Relaxed structures from a DFT study of the reaction S-S + H2 → S-H + H-S of one molecule with one S-S bond in amorphous GeS2

They can include metastable forms, forms that only their symmetry keeps from distorting, and reference structures, such as a clean host or a free molecule. Many lattices were held, and may come from another functional. Learned potentials proposed many of the starting structures, and made any amorphous part.

A cell of the film after the reaction (34 Ge, 2 H and 68 S atoms), relaxed in r2SCAN+rVV10:
104
Lattice="13.929 0.1517 0.3745 0.147 13.489 0.2666 0.3714 0.2651 14.7419" pbc="T T T"
S 8.328 0.503 0.3
Ge 8.754 6.352 0.434
Ge 6.361 1.306 0.743
S 12.069 2.135 0.989
S 3.135 2.821 1.032
S 1.338 10.831 0.982
S 10.126 7.8 1.434
S 4.731 5.843 1.706
Ge 2.678 6.705 1.819
H 7.52 10.105 1.857
S 8.316 5.055 2.208
S 13.194 8.358 2.19
Ge 0.925 9.425 2.65
S 1.111 0.766 2.665
S 1.322 5.191 2.749
S 7.004 9.165 2.704
Ge 12.841 1.069 2.799
S 11.893 12.627 2.786
S 6.032 1.873 2.889
S 11.857 5.022 2.872
Ge 10.003 6.25 3.04
S 2.839 8.424 3.229
Ge 13.389 6.514 3.411
S 4.797 11.771 4.045
S 10.715 9.812 4.2
S 8.101 12.42 4.196
Ge 6.753 10.644 4.293
Ge 6.158 13.503 4.357
S 0.43 10.57 4.509
S 3.166 2.959 4.612
S 5.869 7.005 4.581
Ge 12.255 11.363 4.575
Ge 1.39 1.629 4.711
S 12.028 1.819 4.767
H 4.654 6.53 4.918
S 9.547 6.786 5.157
S 13.504 3.04 5.493
S 13.258 7.153 5.546
Ge 11.271 8.15 5.553
S 5.787 0.854 6.158
S 2.047 13.3 6.168
S 7.193 9.902 6.364
S 5.633 4.276 6.46
Ge 6.089 7.996 6.546
S 11.673 12.413 6.476
Ge 3.494 3.716 6.693
S 2.076 5.455 6.806
Ge 3.76 0.419 6.981
S 4.04 8.62 7.22
S 11.164 8.628 7.723
S 9.541 3.844 7.826
Ge 11.554 10.789 7.984
S 7.361 6.94 8.073
Ge 3.072 6.901 8.207
S 4.368 11.974 8.225
S 3.189 2.174 8.273
Ge 6.1 5.145 8.44
S 13.637 10.79 9.035
S 8.279 0.498 9.054
S 11.957 0.765 9.208
S 12.793 4.435 9.265
Ge 8.504 2.666 9.429
S 1.427 7.885 9.385
S 10.033 11.06 9.543
Ge 10.626 4.561 9.648
S 4.322 5.746 9.614
Ge 13.69 12.828 9.674
S 6.576 3.611 9.978
Ge 3.081 11.734 10.012
S 9.881 6.562 10.247
Ge 10.24 13.143 10.339
S 1.511 13.386 10.319
S 1.723 4.511 10.45
Ge 2.509 9.401 10.633
S 4.528 8.631 11.041
S 9.938 2.995 11.093
Ge 13.512 4.532 11.389
S 7.441 10.15 11.605
S 4.397 12.311 11.739
S 3.77 2.191 12.134
Ge 5.306 10.33 12.241
S 12.933 2.552 12.298
S 13.03 6.517 12.291
Ge 10.811 6.731 12.267
Ge 2.712 4.133 12.393
S 1.325 9.957 12.463
S 10.521 13.159 12.473
S 10.659 8.883 12.801
S 4.319 5.561 12.938
Ge 8.562 9.431 13.422
Ge 8.255 12.982 13.365
S 10.025 5.228 13.706
S 1.121 4.353 13.955
S 1.443 0.56 14.124
Ge 3.498 1.488 14.221
Ge 14.076 2.522 14.223
S 7.41 7.689 14.245
Ge 2.628 9.654 14.272
S 6.819 3.554 14.416
S 4.842 10.038 14.395
S 2.177 7.516 14.594
S 8.867 11.132 14.748
Ge 4.892 4.541 14.851
S 5.283 13.586 15.033

A cell of the film after the reaction (34 Ge, 2 H and 68 S atoms), relaxed in r2SCAN+rVV10:
104
Lattice="14.9965 0.2922 0.1177 0.3114 13.8391 -0.1146 0.1406 -0.1104 13.7035" pbc="T T T"
S 11.913 0.35 0.224
S 3.304 3.65 0.384
Ge 11.639 5.242 0.42
Ge 1.731 1.628 0.509
S 12.532 10.41 0.471
S 1.535 9.967 0.648
S 6.29 5.405 0.685
S 8.512 1.951 0.883
S 3.214 13.835 1.108
S 9.628 5.534 1.276
S 5.429 8.925 1.441
Ge 12.319 12.393 1.398
Ge 14.928 4.803 1.483
Ge 10.324 0.911 1.689
S 15.055 2.607 1.891
Ge 4.782 4.389 1.972
Ge 9.244 3.575 2.235
S 12.959 5.438 2.224
Ge 6.122 6.998 2.279
S 14.272 12.613 2.49
S 10.427 12.73 2.531
S 1.407 5.593 2.641
S 6.062 12.219 2.77
S 4.982 2.359 2.871
S 14.165 8.803 2.874
S 10.993 2.511 3.096
S 8.39 9.344 3.186
Ge 6.274 10.066 3.18
S 4.55 5.961 3.509
S 7.843 7.435 3.696
S 7.915 4.343 3.842
Ge 14.195 10.839 3.839
Ge 0.243 6.982 3.972
Ge 6.593 2.659 4.386
S 7.814 0.823 4.478
Ge 6.702 12.996 4.784
S 0.959 11.075 4.942
S 12.26 11.073 4.893
H 4.365 10.348 4.988
S 5.302 9.383 5.083
S 12.038 7.267 5.222
S 1.944 7.615 5.265
S 13.784 6.304 5.548
S 4.777 13.555 5.777
S 8.091 11.744 5.932
H 7.243 10.691 5.992
S 1.298 1.3 6.21
Ge 12.311 9.286 6.216
Ge 0.995 9.328 6.309
S 5.841 3.364 6.366
S 12.831 2.535 6.612
S 9.439 3.093 6.577
S 2.759 4.5 7.18
S 10.391 9.857 7.196
S 14.097 9.251 7.582
Ge 14.53 1.571 7.723
Ge 7.522 2.68 7.664
S 9.374 6.363 7.665
S 2.537 10.146 7.669
Ge 11.039 2.314 7.905
Ge 2.213 2.449 7.896
Ge 5.133 0.04 8.009
S 14.4 13.271 8.06
S 7.29 0.56 8.249
S 10.472 0.266 8.498
Ge 9.862 8.299 8.664
S 4.568 7.196 8.84
S 5.42 11.956 9.017
S 3.829 1.477 9.106
Ge 2.989 5.631 9.082
S 0.417 2.522 9.222
Ge 2.859 8.583 9.231
S 1.264 7.019 9.421
Ge 9.263 5.066 9.469
Ge 12.649 13.502 9.48
S 7.422 3.831 9.573
S 11.207 3.862 9.602
S 7.922 8.874 9.553
S 11.621 8.019 9.983
Ge 14.786 11.231 10.312
S 12.385 11.483 10.256
S 3.253 4.149 10.732
S 12.937 1.38 10.825
S 8.714 12.317 10.801
S 3.072 9.956 10.97
Ge 6.458 12.476 10.986
Ge 8.265 10.194 11.329
S 9.055 5.858 11.546
Ge 10.887 2.282 11.586
Ge 10.533 7.511 11.835
S 14.85 8.932 11.926
S 5.384 0.391 12.121
S 1.804 1.292 12.085
S 6.22 10.528 12.11
S 15.056 12.53 12.324
Ge 3.525 13.203 12.423
Ge 2.02 8.718 12.485
Ge 2.518 5.072 12.636
S 0.329 4.897 12.872
S 3.468 7.049 12.895
S 9.542 9.226 12.864
S 12.428 3.395 12.999
S 12.218 7.098 13.189
Ge 14.747 10.679 13.416

A cell of the film with the gas or its products, at a minimum along the reaction's path (34 Ge, 2 H and 68 S atoms), relaxed in r2SCAN+rVV10:
104
Lattice="14.2272 -0.506 -0.2694 -0.4962 14.2241 -0.0402 -0.2698 -0.0432 13.937" pbc="T T T"
Ge 9.953 1.627 0.2
Ge 12.754 3.409 0.227
Ge 2.483 9.024 0.174
Ge 6.895 1.457 0.368
S 13.538 1.393 0.83
S 8.55 10.192 0.803
S 4.773 1.522 0.937
S -0.112 5.597 1.114
S 8.663 6.442 1.173
S 11.866 8.742 1.236
S 10.883 3.448 1.412
Ge 11.016 6.248 1.565
S 5.715 8.172 1.558
S 5.419 11.933 1.721
S 8.366 1.135 1.91
S 5.453 4.935 2.006
Ge 7.94 8.332 1.952
S -0.303 12.321 2.212
S 2.609 9.525 2.371
Ge 4.811 9.926 2.516
Ge 4.552 3.001 2.604
S 2.342 2.681 2.711
Ge 12.571 10.302 2.767
S 2.148 6.275 3.635
S 10.71 11.021 3.742
Ge 1.196 11.456 3.789
S 13.624 3.535 3.93
S 11.407 6.412 3.875
Ge 5.848 12.262 3.87
S 12.002 0.251 3.991
S 8.016 12.648 4.015
Ge 6.261 4.886 4.112
S 8.276 8.555 4.135
Ge 1.622 4.179 4.189
S -0.272 9.705 4.327
S 8.447 4.732 4.411
S 5.565 2.82 4.573
Ge 9.437 6.73 4.73
S 5.248 10.26 4.666
S 4.549 13.861 4.667
Ge 11.431 12.579 5.15
Ge 13.097 1.787 5.219
S 5.47 6.54 5.39
Ge 3.279 6.184 5.552
S 8.286 1.223 6.125
S 13.401 12.027 6.064
Ge 8.112 13.237 6.148
S 2.582 4.159 6.208
S 0.737 1.44 6.392
S 11.507 2.485 6.606
Ge 4.745 13.342 6.824
S 9.482 7.469 6.875
S 2.576 7.843 6.881
S 13.038 5.96 6.998
H -0.41 9.498 7.041
S 10.086 12.631 6.961
S 2.892 12.145 7.132
S 6.584 12.159 7.355
S -0.133 -0.01 7.547
S 7.048 3.981 7.617
H -0.088 9.396 7.708
Ge 12.433 4.018 7.929
Ge 7.188 1.787 7.954
S 5.118 0.929 8.14
Ge 11.21 6.702 8.05
S 5.84 8.442 8.227
Ge 3.895 7.5 8.63
S 10.725 4.786 9.137
S 3.917 5.316 9.052
S -0.143 3.443 9.247
Ge 2.639 12.185 9.348
S 11.996 8.325 9.421
Ge 6.004 4.662 9.464
S 8.619 9.434 9.45
S 8.492 1.35 9.743
S 1.042 10.708 9.983
S 2.572 -0.003 10.082
Ge 6.969 8.106 10.108
S 4.668 11.665 10.166
S -0.61 11.904 10.25
S 2.803 8.409 10.343
S 7.459 5.962 10.565
S 5.266 2.974 10.746
Ge 10.333 8.923 10.769
S 13.255 0.271 11.144
S 0.051 6.341 11.24
Ge -0.287 4.164 11.332
Ge 4.231 9.816 11.303
Ge 0.287 13.647 11.254
Ge 7.061 1.817 11.357
S 11.921 3.364 12.012
S 6.08 8.85 12.011
S 10.849 10.674 12.089
S 9.727 7.523 12.401
S 6.494 0.021 12.53
S 1.359 3.241 12.521
S 7.794 3.057 13.123
S 3.299 10.651 13.142
Ge 0.187 1.44 13.213
Ge 0.509 6.742 13.357
S 0.967 13.859 13.39
S 0.088 8.934 13.521
Ge 10.051 9.345 13.696
S 2.719 6.842 13.784

A cell of the film with the gas or its products, at a minimum along the reaction's path (34 Ge, 2 H and 68 S atoms), relaxed in r2SCAN+rVV10:
104
Lattice="14.2272 -0.506 -0.2694 -0.4962 14.2241 -0.0402 -0.2698 -0.0432 13.937" pbc="T T T"
Ge 10.007 1.528 0.219
Ge 12.793 3.254 0.247
Ge 2.473 8.907 0.186
Ge 6.955 1.436 0.332
S 13.667 1.278 0.804
S 8.42 10.18 0.768
S 4.84 1.537 0.903
S 8.669 6.436 1.131
S 11.758 8.77 1.122
S -0.106 5.449 1.162
S 10.934 3.328 1.438
Ge 11.026 6.242 1.494
S 5.682 8.121 1.582
S 5.396 11.903 1.637
S 8.384 1.119 1.908
Ge 7.91 8.305 1.931
S -0.297 12.257 1.895
S 5.508 4.933 1.973
S 2.621 9.468 2.368
Ge 4.814 9.914 2.494
Ge 4.618 3 2.58
Ge 12.564 10.34 2.601
S 2.407 2.642 2.662
S 10.698 11.127 3.516
Ge 1.211 11.522 3.534
S 2.202 6.23 3.598
S 11.443 6.438 3.797
Ge 5.87 12.286 3.768
S 11.969 0.345 3.931
S 13.662 3.564 3.892
S 8.036 12.663 3.942
Ge 1.666 4.133 4.135
Ge 6.294 4.917 4.086
S 8.304 8.565 4.096
S -0.291 9.855 4.262
S 8.479 4.751 4.398
S 4.642 13.962 4.506
S 5.614 2.852 4.558
S 5.271 10.31 4.626
Ge 9.481 6.747 4.677
Ge 11.393 12.623 5.002
Ge 13.054 1.863 5.195
S 5.478 6.548 5.375
Ge 3.298 6.129 5.534
S 13.382 12.097 5.891
S 8.307 1.267 6.072
Ge 8.117 13.274 6.068
S 2.621 4.087 6.156
S 0.648 1.504 6.44
S 11.448 2.62 6.534
Ge 4.796 13.477 6.677
S 9.506 7.507 6.812
S 2.92 12.326 6.819
S 10.087 12.617 6.842
S 2.5 7.738 6.866
S 13.053 6.032 7.035
S 13.932 -0.495 7.197
S 6.568 12.225 7.267
S 7.059 4.033 7.64
Ge 7.209 1.83 7.91
Ge 12.397 4.079 7.925
Ge 11.203 6.773 8.047
H 0.233 11.225 7.998
S 5.13 0.996 8.061
S 5.688 8.295 8.247
Ge 3.737 7.371 8.673
S 0.99 10.334 8.686
Ge 2.544 11.921 8.965
S 3.821 5.185 9.073
S -0.25 3.407 9.244
S 10.713 4.869 9.155
S 8.488 9.332 9.336
S 11.93 8.443 9.398
Ge 5.94 4.61 9.486
S 8.516 1.326 9.679
S 1.792 13.813 9.844
S 4.493 11.409 9.918
Ge 6.86 8.037 10.109
S 2.639 8.243 10.416
S 5.275 2.88 10.747
S 7.312 5.915 10.673
Ge 10.198 8.976 10.702
H 0.223 10.802 10.666
S 13.455 -0.003 11.248
Ge 7.112 1.771 11.324
Ge -0.357 4.143 11.324
S -0.126 6.335 11.326
Ge 4.084 9.691 11.257
Ge 0.465 13.307 11.562
S -0.209 11.262 11.879
S 11.911 3.18 12.036
S 6.001 8.882 11.98
S 10.524 10.781 12.003
S 9.648 7.549 12.331
S 1.374 3.313 12.443
S 6.557 -0.023 12.506
S 7.879 3.004 13.076
S 3.215 10.562 13.107
Ge 0.373 1.437 13.182
Ge 0.515 6.585 13.425
S 1.409 14.094 13.443
Ge 9.906 9.382 13.619
S 2.743 6.734 13.76
S 0.038 8.731 13.756

A cell of the film after the reaction (34 Ge, 2 H and 68 S atoms), relaxed in r2SCAN+rVV10:
104
Lattice="14.2272 -0.506 -0.2694 -0.4962 14.2241 -0.0402 -0.2698 -0.0432 13.937" pbc="T T T"
Ge 9.96 1.548 0.179
Ge 12.781 3.234 0.232
Ge 2.48 8.886 0.22
Ge 6.911 1.447 0.324
S 8.44 10.146 0.73
S 13.646 1.252 0.785
S 4.802 1.534 0.92
S 8.649 6.4 1.12
S 11.747 8.708 1.147
S -0.12 5.433 1.15
S 10.923 3.307 1.43
Ge 11.004 6.182 1.492
S 5.69 8.117 1.582
S 5.411 11.896 1.639
S -0.293 12.194 1.837
S 8.361 1.101 1.877
Ge 7.921 8.285 1.912
S 5.463 4.941 1.981
S 2.64 9.448 2.403
Ge 4.834 9.91 2.505
Ge 4.58 3.006 2.589
Ge 12.552 10.313 2.581
S 2.37 2.662 2.674
S 10.69 11.147 3.457
Ge 1.206 11.497 3.516
S 2.161 6.255 3.605
S 11.418 6.372 3.797
Ge 5.88 12.291 3.769
S 11.966 0.345 3.9
S 13.633 3.566 3.888
S 8.042 12.689 3.939
Ge 1.634 4.157 4.144
Ge 6.252 4.925 4.093
S 8.325 8.561 4.073
S -0.307 9.845 4.256
S 8.437 4.741 4.39
S 4.645 13.96 4.507
S 5.568 2.862 4.571
S 5.298 10.313 4.633
Ge 9.46 6.722 4.671
Ge 11.387 12.622 4.966
Ge 13.051 1.847 5.179
S 5.447 6.566 5.377
Ge 3.261 6.163 5.542
S 13.38 12.083 5.838
S 8.301 1.274 6.077
Ge 8.12 13.282 6.07
S 2.58 4.124 6.17
S 0.656 1.487 6.405
S 11.446 2.563 6.539
Ge 4.795 13.466 6.678
S 9.486 7.475 6.807
S 2.935 12.295 6.819
S 10.097 12.614 6.818
S 2.478 7.787 6.868
S 13.033 5.982 7.009
S 13.948 -0.52 7.158
S 6.577 12.227 7.271
S 7.027 4.038 7.618
Ge 7.192 1.839 7.907
Ge 12.386 4.036 7.917
Ge 11.188 6.727 8.027
H 0.218 11.305 8.002
S 5.12 0.989 8.057
S 5.669 8.351 8.246
Ge 3.718 7.424 8.675
S 0.922 10.426 8.756
Ge 2.518 11.953 8.971
S 10.697 4.825 9.139
S 3.801 5.234 9.062
S -0.247 3.389 9.243
S 11.939 8.386 9.37
S 8.501 9.346 9.354
Ge 5.915 4.638 9.461
S 8.491 1.357 9.688
S 1.811 13.886 9.811
S 4.454 11.459 9.969
Ge 6.848 8.064 10.101
S 2.607 8.283 10.415
S 7.304 5.934 10.636
S 5.237 2.908 10.718
Ge 10.225 8.922 10.688
S 13.43 -0.055 11.239
Ge 7.068 1.803 11.316
Ge -0.36 4.131 11.319
S -0.122 6.326 11.32
Ge 4.058 9.713 11.27
Ge 0.49 13.313 11.498
S -0.073 11.201 11.674
S 11.903 3.172 12.023
S 5.979 8.889 11.974
S 10.636 10.701 12.006
S 9.654 7.499 12.315
S 1.36 3.273 12.432
S 6.505 0.005 12.488
H -0.468 11.48 12.939
S 7.82 3.033 13.079
Ge 0.35 1.399 13.165
S 3.231 10.543 13.162
Ge 0.501 6.583 13.422
S 1.4 14.065 13.414
Ge 9.934 9.324 13.608
S 2.728 6.715 13.769
S 0.04 8.73 13.797

A cell of the film after the gas was taken out (34 Ge and 68 S atoms), relaxed in r2SCAN+rVV10:
102
Lattice="14.2272 -0.506 -0.2694 -0.4962 14.2241 -0.0402 -0.2698 -0.0432 13.937" pbc="T T T"
Ge 10.372 9.368 -0.222
Ge 9.934 1.617 0.211
Ge 12.751 3.384 0.233
Ge 2.473 9.024 0.169
Ge 6.878 1.479 0.361
S 13.528 1.365 0.834
S 8.585 10.176 0.795
S 4.754 1.543 0.922
S -0.107 5.569 1.115
S 8.669 6.429 1.169
S 11.887 8.712 1.29
S 10.882 3.429 1.421
S 5.726 8.18 1.542
Ge 11.018 6.224 1.578
S 5.438 11.931 1.702
S 8.335 1.155 1.916
Ge 7.953 8.323 1.944
S 5.437 4.948 2.002
S -0.293 12.278 2.261
S 2.615 9.531 2.365
Ge 4.818 9.93 2.506
Ge 4.538 3.014 2.596
S 2.33 2.691 2.705
Ge 12.584 10.267 2.838
S 2.123 6.287 3.631
S 10.714 11.002 3.783
Ge 1.205 11.441 3.848
S 13.611 3.523 3.922
S 11.4 6.379 3.89
Ge 5.867 12.27 3.85
S 12.015 0.23 4.006
S 8.035 12.659 4.01
Ge 6.242 4.897 4.108
S 8.279 8.547 4.128
Ge 1.607 4.187 4.183
S 8.428 4.731 4.408
S -0.273 9.716 4.455
S 5.548 2.831 4.567
S 4.569 13.877 4.634
Ge 9.43 6.719 4.734
S 5.26 10.272 4.654
Ge 13.098 1.78 5.224
Ge 11.439 12.567 5.181
S 5.451 6.557 5.377
Ge 3.261 6.198 5.543
S 8.293 1.244 6.113
S 13.408 12.025 6.11
Ge 8.118 13.256 6.143
S 2.568 4.174 6.202
S 0.737 1.44 6.405
S 11.507 2.492 6.603
Ge 4.755 13.38 6.796
S 9.472 7.46 6.88
S 2.576 7.861 6.878
S 13.038 5.966 6.991
S 10.081 12.646 6.98
S 2.893 12.198 7.095
S 6.58 12.185 7.343
S -0.144 0.007 7.574
S 7.071 4.01 7.62
Ge 7.197 1.814 7.942
Ge 12.437 4.019 7.928
Ge 11.209 6.7 8.045
S 5.121 0.967 8.11
S 5.851 8.448 8.227
Ge 3.902 7.507 8.622
S 3.925 5.322 9.03
S 10.733 4.788 9.141
S -0.148 3.431 9.249
Ge 2.627 12.198 9.308
S 12.016 8.327 9.398
Ge 6.011 4.679 9.464
S 8.64 9.437 9.474
S 8.491 1.359 9.735
S 1.01 10.706 9.85
S 13.603 11.398 9.944
S 2.569 -0.007 10.09
Ge 6.972 8.121 10.117
S 4.648 11.662 10.136
S 2.794 8.405 10.327
S 7.45 5.978 10.589
S 5.267 2.987 10.737
Ge 10.369 8.919 10.778
S 13.246 0.242 11.143
S 0.052 6.317 11.247
Ge -0.292 4.142 11.339
Ge 4.209 9.822 11.286
Ge 0.284 13.623 11.251
Ge 7.062 1.831 11.351
S 11.916 3.339 12.017
S 6.066 8.88 12.006
S 10.906 10.656 12.111
S 9.78 7.509 12.409
S 6.489 0.038 12.525
S 1.351 3.207 12.523
S 7.793 3.07 13.119
S 3.261 10.66 13.117
Ge 0.173 1.409 13.215
Ge 0.512 6.722 13.362
S 0.95 13.825 13.393
S 0.077 8.912 13.526
S 2.723 6.843 13.782

A cell of the film with the gas or its products, at a minimum along the reaction's path (34 Ge, 2 H and 68 S atoms), relaxed in r2SCAN+rVV10:
104
Lattice="13.7177 0.3392 -0.3942 0.3244 13.7285 0.0822 -0.3886 0.0841 14.7193" pbc="T T T"
S 13.098 2.524 0.192
S 10.057 8.088 0.221
S 12.752 10.122 0.16
S 2.202 10.715 0.239
Ge 4.973 7.466 0.4
S 2.916 6.564 0.644
S 6.876 6.381 0.768
S 10.353 4.478 0.953
Ge 8.645 13.223 0.98
Ge 8.657 3.081 1.261
S 2.523 0.385 1.445
S 4.473 3.43 1.425
S 13.068 6.693 1.378
S 9.342 11.209 1.407
S 9.93 1.059 1.451
Ge 11.897 8.606 1.465
S 6.465 0.515 1.622
S 5.219 9.228 1.738
S 13.246 13.012 2.195
Ge 3.396 5.17 2.287
Ge 0.457 1.032 2.352
S 11.213 3.912 2.719
S 7.651 3.696 3.141
Ge 11.596 13.801 3.332
S 1.64 4.376 3.42
S 9.342 6.822 3.428
H 2.521 11.544 3.53
S 11.821 9.311 3.582
S 4.912 6.074 3.663
Ge 0.436 6.231 3.719
Ge 6.346 0.372 3.832
Ge 9.488 4.684 3.974
S 6.079 11.985 4.135
S 4.546 1.628 4.167
S 1.694 8.044 4.164
H 2.631 11.339 4.239
S 10.435 12.137 4.233
Ge 11.092 7.49 4.639
S 11.835 1.686 4.683
S 12.797 6.095 5.043
Ge 3.633 7.328 5.003
S 4.912 9.192 5.041
S 8.004 1.111 5.136
Ge 9.343 13.006 5.97
S 9.75 4.325 6.157
S 6.897 6.758 6.271
Ge 6.081 11.894 6.345
S 0.134 12.005 6.332
Ge 12.298 0.369 6.436
Ge 4.544 1.769 6.377
S 2.368 2.139 6.641
S 10.235 8.022 6.623
S 3.356 6.227 6.926
S 4.714 10.174 6.887
S 6.042 3.353 6.984
Ge 8.92 6.242 7.025
S 8.181 11.376 6.959
Ge 5.423 5.469 7.38
S 10.733 13.592 7.587
S 5.742 13.756 7.586
S 13.248 1.632 8.006
Ge 0.886 11.511 8.375
Ge 1.753 1.012 8.467
S 1.429 9.357 8.495
S 2.738 12.646 8.828
S 13.372 5.001 9.045
S 10.361 3.097 9.174
S 9.119 6.264 9.237
S 5.426 5.931 9.567
S 11.975 8.415 9.629
S 13.084 11.926 9.635
S 2.639 2.288 10.039
Ge -0.017 9.463 10.208
Ge 7.417 5.218 10.274
Ge 12.029 3.871 10.423
S 7.141 3.003 10.492
Ge 13.003 6.644 10.506
S 9.447 13.688 10.54
Ge 9.193 2.167 10.808
S 12.972 2.02 11.223
S 1.301 6.994 11.629
S 11.663 5.518 11.899
Ge 2.304 1.614 12.163
S 7.92 6.196 12.236
S 0.907 8.944 12.17
S 9.618 10.648 12.323
Ge 9.818 12.861 12.576
S 1.666 13.372 12.584
S 4.542 5.167 12.738
S 9.902 2.776 12.823
S 4.341 1.62 13.103
Ge 11.84 1.696 13.144
S 1.525 3.434 13.233
S 4.362 8.635 13.192
Ge 11.302 9.009 13.173
S 11.809 13.214 13.461
S 7.922 13.568 13.531
Ge 6.534 5.208 13.664
Ge 3.609 3.539 13.965
S 4.758 12.254 14.138
S 6.968 3.071 14.19
Ge 8.151 10.026 14.306
Ge 2.61 12.851 14.556
Ge 3.952 10.287 14.651

A cell of the film with the gas or its products, at a minimum along the reaction's path (34 Ge, 2 H and 68 S atoms), relaxed in r2SCAN+rVV10:
104
Lattice="13.7177 0.3392 -0.3942 0.3244 13.7285 0.0822 -0.3886 0.0841 14.7193" pbc="T T T"
Ge 4.317 10.174 -0.035
S 10.04 8.042 0.133
S 12.764 10.042 0.093
S 13.083 2.496 0.166
S 2.181 10.703 0.263
Ge 4.94 7.433 0.412
S 2.886 6.516 0.628
S 6.86 6.358 0.74
S 10.32 4.438 0.913
Ge 8.66 13.178 0.946
Ge 8.629 3.038 1.219
S 13.017 6.598 1.298
S 2.523 0.37 1.443
S 9.925 1.025 1.422
S 4.482 3.419 1.421
Ge 11.88 8.531 1.385
S 9.373 11.168 1.361
S 6.47 0.43 1.611
S 5.151 9.176 1.784
S 13.255 12.977 2.155
Ge 0.447 1.006 2.33
Ge 3.376 5.142 2.285
S 11.169 3.877 2.685
S 7.61 3.642 3.095
Ge 11.61 13.768 3.296
S 1.615 4.296 3.375
S 9.288 6.789 3.36
S 11.787 9.255 3.494
Ge 0.376 6.129 3.643
S 4.862 6.09 3.67
Ge 6.385 0.278 3.821
Ge 9.432 4.655 3.923
S 4.589 1.536 4.148
S 1.566 7.958 4.136
S 6.174 11.871 4.157
S 10.468 12.104 4.22
S 11.853 1.668 4.632
Ge 11.046 7.449 4.564
H 3.313 12.752 4.901
S 12.727 6.026 4.974
Ge 3.544 7.349 4.994
S 8.037 1.071 5.102
S 3.97 9.6 5.224
H 2.985 12.62 5.56
Ge 9.409 12.998 5.964
S 9.654 4.336 6.115
S 6.807 6.805 6.234
S 0.131 11.98 6.298
Ge 12.339 0.373 6.396
Ge 4.603 1.721 6.356
Ge 6.194 11.821 6.364
S 10.192 8.021 6.542
S 2.439 2.146 6.637
S 6.074 3.371 6.867
S 3.306 6.199 6.898
Ge 8.847 6.273 6.951
S 4.841 10.111 7.021
S 8.292 11.373 7.007
Ge 5.375 5.45 7.328
S 10.786 13.624 7.569
S 5.815 13.722 7.569
S 13.289 1.652 7.95
Ge 0.906 11.498 8.335
Ge 1.787 1.002 8.439
S 1.442 9.343 8.444
S 2.766 12.631 8.759
S 13.397 4.975 9.018
S 10.363 3.099 9.133
S 9.057 6.26 9.165
S 5.371 5.872 9.524
S 11.993 8.392 9.55
S 13.107 11.916 9.597
S 2.656 2.259 10.037
Ge 7.377 5.193 10.22
Ge -0.007 9.447 10.154
S 7.133 2.974 10.43
Ge 12.034 3.855 10.387
Ge 13.01 6.63 10.46
S 9.441 13.677 10.499
Ge 9.192 2.159 10.759
S 12.964 1.999 11.191
S 1.296 6.985 11.611
S 11.653 5.514 11.847
S 0.894 8.94 12.128
Ge 2.293 1.588 12.157
S 7.888 6.167 12.185
S 9.613 10.633 12.272
Ge 9.809 12.846 12.532
S 1.655 13.348 12.586
S 4.514 5.14 12.716
S 9.891 2.761 12.78
S 4.326 1.592 13.106
Ge 11.827 1.677 13.112
Ge 11.291 8.968 13.094
S 1.513 3.409 13.226
S 4.334 8.617 13.215
S 11.795 13.194 13.425
S 7.915 13.537 13.502
Ge 6.51 5.187 13.63
Ge 3.595 3.515 13.962
S 6.947 3.041 14.144
S 4.746 12.214 14.147
Ge 8.153 10.005 14.255
Ge 2.602 12.828 14.559

A cell of the film with the gas or its products, at a minimum along the reaction's path (34 Ge, 2 H and 68 S atoms), relaxed in r2SCAN+rVV10:
104
Lattice="13.7177 0.3392 -0.3942 0.3244 13.7285 0.0822 -0.3886 0.0841 14.7193" pbc="T T T"
S 12.697 10.01 -0.087
S 9.936 8.072 -0.018
S 12.979 2.525 0.109
S 2.094 10.686 0.159
Ge 4.844 7.396 0.363
S 2.8 6.451 0.538
S 6.768 6.332 0.69
S 10.213 4.471 0.847
Ge 8.618 13.164 0.979
Ge 8.546 3.058 1.181
S 12.875 6.575 1.158
Ge 11.787 8.531 1.227
S 2.444 0.353 1.337
S 9.443 11.185 1.31
S 9.839 1.054 1.417
S 4.391 3.348 1.389
S 5.038 9.146 1.732
S 6.695 13.881 1.86
S 13.172 12.984 2.065
Ge 0.385 1.005 2.227
Ge 3.249 5.065 2.198
S 11.06 3.946 2.629
S 7.516 3.661 3.05
S 1.451 4.265 3.273
S 9.163 6.859 3.259
S 11.7 9.295 3.327
Ge 11.585 13.801 3.263
Ge 0.218 6.11 3.511
S 4.725 5.993 3.585
Ge 9.317 4.734 3.855
S 1.45 7.913 3.932
Ge 6.408 0.227 4.005
S 4.623 1.517 4.246
S 10.456 12.171 4.269
Ge 10.932 7.527 4.448
S 11.879 1.759 4.512
Ge 3.366 7.24 4.838
S 6.131 11.931 4.775
S 12.585 6.075 4.871
S 4.253 9.241 5.146
S 8.078 1.172 5.155
Ge 9.548 13.169 6.043
S 9.552 4.479 6.053
S 6.712 7.08 6.218
S 0.284 12.17 6.176
Ge 12.479 0.545 6.294
Ge 4.716 1.965 6.414
S 10.097 8.158 6.419
H 3.961 9.223 6.461
S 2.56 2.422 6.675
S 6.142 3.691 6.65
S 3.159 6.179 6.806
Ge 8.739 6.423 6.877
Ge 6.393 12.206 6.972
Ge 5.289 5.656 7.254
S 8.527 11.711 7.356
S 10.988 13.843 7.556
S 5.58 0.458 7.834
S 13.397 1.856 7.829
H 6.305 9.749 7.909
S 5.391 10.686 8.244
Ge 0.996 11.634 8.224
S 1.553 9.481 8.292
Ge 1.877 1.183 8.389
S 2.834 12.797 8.691
S 13.367 5.002 8.922
S 10.291 3.221 9.084
S 8.965 6.391 9.096
S 12.079 8.457 9.337
S 5.267 5.992 9.466
S 13.167 11.977 9.455
Ge 0.075 9.512 9.989
S 2.661 2.382 10.057
Ge 7.286 5.301 10.138
S 7.047 3.08 10.318
Ge 11.991 3.933 10.322
Ge 13.028 6.695 10.324
S 9.282 13.786 10.459
Ge 9.101 2.27 10.692
S 12.881 2.051 11.121
S 1.328 7.021 11.457
S 11.65 5.637 11.743
S 0.942 8.98 11.968
Ge 2.24 1.588 12.115
S 7.8 6.19 12.143
S 9.456 10.724 12.197
Ge 9.677 12.932 12.485
S 1.586 13.348 12.481
S 9.811 2.86 12.713
S 4.439 5.088 12.661
Ge 11.134 9.015 12.924
Ge 11.73 1.738 13.036
S 4.263 1.546 13.079
S 1.449 3.381 13.216
S 4.267 8.582 13.163
S 11.684 13.256 13.338
S 7.804 13.569 13.545
Ge 6.429 5.167 13.575
Ge 3.536 3.467 13.932
S 6.86 3.018 14.114
S 4.67 12.182 14.072
Ge 8.074 10.093 14.234
Ge 2.525 12.806 14.455
Ge 3.843 10.23 14.618
